ordered Hf0.5Zr0.5O2 (No. 7), S atom occupying an O lattice site, on the O site with 2 Hf + 1 Zr neighbours at a mean 2.11 Å, net spin 1 μB at charge +3 and 0 μB at charge +2, in a metastable form at charge +3 by r²SCAN (remark: one charge is never the lowest (negative U); one charge would lose its carrier to a band; the host also self-traps holes; from an extrapolated curve; such barriers missed their lab check, and real ones can be far lower) => classical thermal barrier for hole capture from the 1D configuration-coordinate model, starting charge state +2 0.27 eV, activation barrier for capture of a hole at charge +2, Marcus model 0.28 eV
one Br atom on suspended graphene containing a double vacancy with its 4 rim C atoms replaced by O by RPBE-D3(0) on r2SCAN+rVV10 geometries (remark: barely checked against measurements) => binding energy E_b at the lowest-energy site (with respect to the isolated atom, positive for binding) 1.33 eV, deepest-site binding energy relative to ½ Br2 (negative if favourable) -0.22 eV, energy of the deepest site relative to adsorption on the pristine sheet -0.53 eV
amorphous SiO2 with 4.1 F per nm², ligand transfer F* + HI → I* + HF, which hands I to a top Si atom (originally bonded to 3 O and 1 F), 1.45 nm² cell by transition-state theory on HSE06-D3(BJ)//r2SCAN+rVV10 (remark: r2SCAN+rVV10 missed its lab check on barriers; one patch of a glass that a learned potential made; the surface is metastable, as it has a lower form) => log10(rate/s⁻¹) per free site, from the gas at 1 Torr and 150 °C -17.2, log10(rate/s⁻¹) per free site, from the gas at 1 Torr and 250 °C -13.5, log10(rate/s⁻¹) per free site, from the gas at 1 Torr and 350 °C -10.9, lg(k/s⁻¹) at 150 °C, reactant already adsorbed -11.8, lg(k/s⁻¹) at 250 °C, reactant already adsorbed -7.3, lg(k/s⁻¹) at 350 °C, reactant already adsorbed -4.3
InP(110) slab, initially bare, with Br surface coverage of 16.3 atoms per square nanometre, reaction HBr(g) → Br(surface) + 1/2 H2(g), 1.47 nm² cell by RPBE//r2SCAN+rVV10 (remark: r2SCAN+rVV10 missed its lab check on metals; a lower structure may exist; a rebuilt layer, which a real surface needn't reach) => avg. reaction energy, zero to current coverage -0.31 eV
bare rutile TiO2(110), ordered monolayer of the carboxylic acid C3H6O2 (R-COOH → RCOO* + H*, R = ethyl, H* on a surface anion), 2.61 molecules per nm², 1 per cell by BEEF-vdW on rev-vdW-DF2 geometries (remark: not checked against measurements; sensitive to the slab's thickness) => per-molecule reaction energy ΔE_r (from the uncoated surface and gaseous reactant, ΔE_r < 0 favorable) -1.35 eV
freestanding HfO2 membrane with (100) faces and 5 cation layers, derived from the tetragonal P42/nmc polymorph, indexed on a 3.6 × 3.6 × 5.2 Å cell, bare by r2SCAN on r2SCAN+rVV10 geometries (remark: not checked against measurements; it may have no barrier to the lower form; only metastable) => surface energy γ (mean of both faces) 1.73 J m-2, relative energy ΔE referenced to monoclinic P21/c bulk 941.8 meV per cation, abs. face-to-face vacuum-level offset 0.00 eV
4H-SiC (No. 186), F atom occupying a C lattice site paired with a Sc atom occupying a Si lattice site, 4H polytype, charge -1, spin 1/2, on the hexagonal site of Si and the quasi-cubic site of C, about Cs symmetry, nucleus: Sc with 1 F at 2.02 Å and 3 C at 2.13 to 2.17 Å, part of the defect and with the most spin by HSE06 (remark: transition-metal guests' couplings missed their lab check) => Fermi contact hyperfine coupling of ⁴⁵Sc 18.5 MHz, (A_∥ − a_iso)/2 for the ⁴⁵Sc nucleus 24.2 MHz
amorphous In-Ga mixed oxide with a molar In-to-Ga ratio of 1:1, Ga atom (bonded to 5 O; 4.00 Å from the defect) at an O vacancy (charge 0; the missing O was bonded to 1 In and 2 Ga; nearest metals In at 1.3 Å, Ga at 1.6 Å, In at 3.5 Å, Ga at 3.5 Å and Ga at 3.5 Å) by LAK on r2SCAN geometries (remark: such values missed their lab check; a learned potential made the glass; includes a lasting rearrangement of the glass) => ⁷¹Ga quadrupole coupling constant (C_Q) -15.1 MHz
amorphous indium gallium zinc oxide with an atomic ratio of In:Ga:Zn = 4:1:1, O atom (bonded to 3 In and 1 Zn; 3.85 Å from the defect) at an O vacancy with one H 4.2 Å away (charge -1; as H on metal; the missing O was bonded to 1 In and 2 Ga; the metals nearest to the vacant site are Zn at 1.7 Å, In at 1.8 Å, In at 2.3 Å, In at 2.4 Å and Ga at 3.5 Å) by r²SCAN (remark: such values missed their lab check; a learned potential made the glass; metals trap two of the electrons, and in HSE06 such forms are almost never as stable as charge +1) => C_Q (e²qQ/h) of ¹⁷O -2.17 MHz, quadrupolar asymmetry parameter η_Q 0.72
aqueous Si-Si bond cleavage of SiH2-Si by water with NH3 assisting, ten-atom silicon cage capped with H, edge site, as on the (100) face (cluster model), 3 further explicit waters, etchant at 1 mol/L, direct path with no adduct by PBE0-D3(BJ)/SMD//B3LYP-D4 (remark: this method missed its lab check) => Δ‡G at 25 °C (greatest increase from the reactants or any preceding local minimum) 70.5 kJ mol⁻¹, log10 of the pseudo-first-order Eyring rate constant per bond in s⁻¹ at 25 °C and 1 mol/L etchant 0.4
gaseous Cr(CO)4(PMe3)⁺, quartet, cation of: tetracarbonyl(trimethylphosphine)chromium by B2GP-PLYP-D3(BJ)//ωB97X-D3(BJ) (remark: a ground state's spin is unsure; spin-contaminated) => electronic energy of the doublet relative to the quartet -0.46 eV
reaction of adsorbed NH3 with adsorbed O to give adsorbed NH2 and adsorbed OH on Ru(10-15) pre-covered with 8.9 O atoms per nm², 1.35 nm² cell by r2SCAN+rVV10//rev-vdW-DF2 (remark: not checked against measurements; the layer rearranges into a higher form than its reference, and a lower one may exist; the search may have missed a lower arrangement of the layer) => reaction energy at infinite separation of the adsorbed species 0.21 eV